Calculated properties

Formula, Symmetry, Case, Theory, Remark, Surface energy [J/m2]
orthorhombic CsBe₂BS₄ (100) surface, "Ima2, No. 46", -, r2SCAN+rVV10, -, 0.4
CsPaO3, Cmmm, (110) surface, r2SCAN+rVV10, -, 0.7
monoclinic AcBO₃ (111) surface, "P2₁/m, No. 11", -, r2SCAN+rVV10, -, 1.0
gamma′-WCo₃ (111) surface, -, -, PBE, -, 2.7
tetragonal CaRu₂Si₂ (001) surface, "I4/mmm, No. 139", -, r²SCAN, -, 1.3
cubic CrMn (110) surface, "Pm3̄m, No. 221", -, r2SCAN+rVV10, -, 1.9
CaYbNi4, F-43m, (100) surface, r2SCAN+rVV10, -, 1.7
monoclinic HfZr₂ (010) surface, "Cm, No. 8", -, r²SCAN, -, 1.9
hexagonal RuB (101̄2) surface, "P6₃/mmc, No. 194", -, PBE, -, 2.1
hexagonal CsRh₃Pb₅ (0001) surface, "P6/mmm, No. 191", -, PBE, -, 0.1
orthorhombic Dy₃Cu₄Ge₄ (114) surface, "Immm, No. 71", -, r²SCAN, -, 1.4
cubic Pd₃SnH (111) surface, "Pm3̄m, No. 221", -, r2SCAN+rVV10, -, 1.0
cubic Ra₃SbN (110) surface, "Pm3̄m, No. 221", -, r2SCAN+rVV10, -, 0.5
cubic Ac₂AgAu (110) surface, "Fm3̄m, No. 225", -, PBE, -, 0.7
cubic La₂NiIr (111) surface, "Fm3̄m, No. 225", spin-restricted, r²SCAN, perhaps lowered by a distortion, 0.8
trigonal LiCu₂P (0001) surface, "P3̄m1, No. 164", -, r²SCAN, -, 0.4
tetragonal SrIr₂Al₂ (001) surface, "I4/mmm, No. 139", another cut of the same face, r²SCAN, -, 1.4
C15 NaPt₂ (111) surface, -, -, PBE, -, 1.1
rock-salt ZrS, Fm-3m, (100) surface, PBE, -, 0.2
tetragonal IrB₂ (103) surface, "I4/mmm, No. 139", -, r2SCAN+rVV10, -, 1.2
Ta3Mo2C4, R-3m, (10-17) surface, r2SCAN+rVV10, -, 2.3
monoclinic BaB₄N₄Te (001) surface, "P2₁/m, No. 11", -, r2SCAN+rVV10, -, 0.2
HfNI, R-3m, (0001) surface, r2SCAN+D4, -, 0.1
cubic OsAl₁₂ (110) surface, "Im3̄, No. 204", -, r²SCAN, -, 1.1